Computed values

We ran r2SCAN on La2Co2Br (P-6m2, no. 187) and found that its absorption of a small sphere in water (400 to 700 nm) is 15 μm²/μm³ and its absorption of a small sphere in water (700 to 1350 nm) is 6.6 μm²/μm³. We ran r2SCAN on Ba2ScNbS6 (R-3m) and found that its electrons per atom (filled shells, Ba 5p) is 6.0, its band centre from the valence band top (filled shells, Ba 5p) is -12.96 eV, its electrons per atom (filled shells, Sc 3d) is 1.8, its electrons per atom (filled shells, Nb 4d) is 3.8, its electrons per atom (filled shells, S 3p) is 4.9 and its band centre from the valence band top (filled shells, S 3p) is -2.38 eV. We ran r2SCAN on Ta2Nb2Rh (I4/mmm, no. 139) and found that its colour CIELAB (L*) is 84, its colour CIELAB (a*) is -1, its colour CIELAB (b*) is 9 and its colour CIELAB (C*) is 9. We ran r2SCAN on SrCa4Pt2 (P21/m) and found that its field gradient Vzz (Sr) is 3.60 ×10²¹ V/m², its field gradient's asymmetry (Sr) is 0.77, its quadrupole coupling size (Sr) is 26.6 MHz and its highest NQR line (Sr) is 4.21 MHz. We ran r2SCAN on Sc4TiIn3 (I4/mmm, no. 139) and found that its electrons per atom (filled shells, In 5p) is 2.6 and its band centre from the Fermi level (filled shells, In 5p) is -2.30 eV. We ran r2SCAN on LaYMo2C3 (Cm, no. 8) and found that its electrons per atom (filled shells, La 5d) is 2.1, its electrons per atom (filled shells, La 4f) is 0.2, its band centre from the Fermi level (filled shells, La 4f) is -2.14 eV, its electrons per atom (filled shells, Y 4d) is 1.9, its electrons per atom (filled shells, Mo 4d) is 5.0 and its band centre from the Fermi level (filled shells, Mo 4d) is -3.27 eV. We ran r2SCAN on PdAg2Au (I4/mmm, no. 139) and found that its nearest neighbours (Ag–Au) is 2.86 Å and its nearest neighbours (Pd–Ag) is 2.86 Å. When HfAu4 (I4/m) is calculated with r2SCAN, the nearest neighbours (Au–Au) is 2.85 Å and the nearest neighbours (Hf–Au) is 2.90 Å.